Calculated properties

When O at the Σ19 (116) symmetric tilt grain boundary about [1-10] in bcc Mo (0.61 nm² per solute atom) is calculated with r²SCAN (remark: not checked against measurements), the EFS^seg (interstitial site in bulk Mo, solute unmoved by the cleavage, negative = binding) is -3.80 eV.